NEt3 adsorbed on Si(100)-(2×1), with one OH and one H on each dimer, and every OH on the same side of the row, coverage 0.85 per nm², intact by rev-vdW-DF2//r2SCAN+rVV10 (remark: not checked against measurements) -> adsorption energy, negative when adsorption is favourable -0.87 eV
NMe3 adsorbed on amorphous SiO2 with 2.1 OSiMe3 and 2.1 OH per nm², coverage 0.69 per nm², intact by HSE06-D3//r2SCAN+rVV10 (remark: not checked against measurements; one small patch, and a learned potential made the glass; the surface is metastable, as it has a lower form) -> adsorption energy, negative when adsorption is favourable -0.43 eV
SiH4 surface species on a TaSi2(10-12) slab with silicon termination by RPBE//rev-vdW-DF2 (remark: the same calculation in rev-vdW-DF2 missed its lab check; some starts fell apart, so it may be short-lived) -> surface binding energy of the adsorbate, Eb (negative if bound) -0.19 eV
CHF3 on the bare cobalt (0001) surface, coverage 1.19 per nm², intact by vdW-DF2 (remark: the same calculation in r2SCAN+rVV10 missed its lab check) -> adsorption energy, negative when adsorption is favourable -0.17 eV
AlMe2(OiPr) adsorbed on amorphous HfO2 with 6.7 OH per nm², coverage 0.84 per nm², intact by HSE06-D3//r2SCAN+rVV10 (remark: not checked against measurements; one small patch, and a learned potential made the glass; counts from the monomer, though the vapour can be largely dimers) -> adsorption energy, negative when adsorption is favourable -2.84 eV
Hf(NMe2)4 adsorbed on β-Si3N4(0001) with 6.0 F and 6.0 NH per nm², coverage 0.67 per nm², intact by RPA@PBEsol//r2SCAN+rVV10 (remark: not checked against measurements) -> adsorption energy, negative when adsorption is favourable -0.40 eV
C2H4 adsorbed on the hydroxylated α-Al2O3 (0001) surface (15.3 bridging OH nm⁻²), coverage 0.73 per nm², intact by RPBE-D3//r2SCAN+rVV10 (remark: not checked against measurements) -> adsorption energy, negative when adsorption is favourable -0.36 eV
adsorbed SiCl3I on Si–Ti-terminated C54-TiSi2(131) (lattice constants ordered a < b < c) by RPBE//rev-vdW-DF2 (remark: the same calculation in rev-vdW-DF2 missed its lab check; an adsorbate has partly split; some starts fell apart, so it may be short-lived) -> surface binding energy of the adsorbate, Eb (negative if bound) -0.79 eV, formation energy with HCl(g), SiH4(g), HI(g) and H2(g) as reference species -3.41 eV
Ni/Si-terminated NiSi(111) with adsorbed I2 by optB88-vdW//rev-vdW-DF2 (remark: the same calculation in rev-vdW-DF2 missed its lab check; some starts fell apart, so it may be short-lived) -> surface binding energy of the adsorbate, Eb (negative if bound) -1.01 eV, formation energy ΔEf with respect to gaseous HI and H2 -1.05 eV
MoO2Cl2 adsorbed on the fluorinated wurtzite ZnO(10-10) surface with a surface F density of 11.9 nm⁻², coverage 0.75 per nm², intact by r2SCAN+rVV10 (remark: not checked against measurements; partly dissociated, with a bond stretched by over 18%; the surface is metastable, as it has a lower form; at best metastable, as a reacted form is lower in r2SCAN+rVV10; a bond of the surface opens) -> adsorption energy, negative when adsorption is favourable -1.62 eV
F adatom on Mo(110) precovered with 10.7 C atoms per nm², 1.12 nm² cell by r2SCAN+rVV10//rev-vdW-DF2 (remark: the same calculation in rev-vdW-DF2 missed its lab check on clean surfaces; the surface itself rearranges; the layer rearranges into a lower form than its reference; may include a further rebuilding of the surface) -> surface binding energy of the adsorbate, Eb (negative if bound) -5.61 eV, adsorption energy penalty vs. the clean surface (positive = weaker binding) -0.47 eV
Al/Rh-terminated RhAl(110) with adsorbed AlClF2 by r2SCAN+rVV10//rev-vdW-DF2 (remark: the same calculation in rev-vdW-DF2 missed its lab check; some starts fell apart, so it may be short-lived) -> surface binding energy of the adsorbate, Eb (negative if bound) -2.29 eV, formation energy w.r.t. Al(s) + HCl(g) + HF(g) + H2(g) -5.87 eV
EtNH2 adsorbed on Ir(111), with a quarter layer of O in fcc hollows (2×2), coverage 0.98 per nm², intact by r2SCAN+rVV10 (remark: not checked against measurements) -> adsorption energy, negative when adsorption is favourable -1.98 eV
MoF6/Ge(100)-p(2×2), clean surface with buckled dimers, coverage 0.78 per nm², intact by HSE06-D3//r2SCAN+rVV10 (remark: the same calculation in r2SCAN+rVV10 missed its lab check; the program warned about an electronic state; partly dissociated, with a bond stretched by over 18%; the gap nearly closes, so it's sensitive to the cell and method) -> adsorption energy, negative when adsorption is favourable -2.27 eV
atomic nitrogen on the bare AlN(10-10) surface, coverage 1.08 per nm² by HSE06-D3//r2SCAN+rVV10 (remark: not checked against measurements) -> adsorption energy, negative when adsorption is favourable -2.64 eV, adsorption energy relative to ½ N2 2.27 eV
MoO2Cl2 on chlorinated rutile TiO2(110) (2.6 terminal Cl and 2.6 bridging Cl per nm²), coverage 0.87 per nm², intact by r2SCAN+rVV10 (remark: not checked against measurements; depends on the slab's thickness) -> adsorption energy, negative when adsorption is favourable -1.37 eV